formula  symmetry  system  method  remark  result  expt.
Y$_2$Pt$_3$Si  R$\bar{3}$m  -  HSE06  -  volume per atom 18 Å³ per atom  -
Na$_3$Sr$_3$Zn$_3$Bi$_2$As  Imm2  -  r2SCAN+D4  doubtful  electron effective mass 0.23 m_0  -
NiAlP  F-43m  -  SCAN  -  volume per atom 13 Å³ per atom  -
ordered Mo$_{0.75}$W$_{0.25}$O$_3$  Cm  under 6 GPa pressure  PBEsol  -  softest optical mode frequency at q = 0 (negative if unstable) -102.7 cm-1  -
SnHg$_2$Cd$_2$S$_5$  Imm2  -  r2SCAN-L  -  hole eff. mass (directional harmonic avg.) 2.979 m_0  -
Mg3Au3Ge  R-3m  -  HSE06  -  computed band gap 0.0 eV  -
MgSe  P4$_2$/mnm  +1.6% (100) biaxial strain, out-of-plane dimension fixed  HSE06  -  computed band gap 3.5 eV  unstrained MgSe (zinc blende, F-43m): band gap = 4.05 eV (300 K)
CuAg2C3N3S3  Cm  +2.4% biaxial strain in the (001) plane  r2SCAN  -  static k value 7  -
AsOF  P-1  at 2 GPa  SevenNet-l3i5+D3(BJ) (machine-learned potential)  -  volume per atom 14 Å³ per atom  -
AlGaSnI6  R3  -0.5% uniaxial strain along [1-100]  GLLB-SC  -  computed lowest direct band-gap energy E$_{dir}$ 3.427 eV  -
chalcopyrite ZnGeAs$_2$  -  -  r2SCAN  -  formation enthalpy -0.2 eV per atom  formation enthalpy = -73.2 kJ/mol
Na3LiH4Se4  P1  -  LDA  doubtful: it includes the strain energy of another functional's geometry  formation enthalpy -0.6 eV per atom  -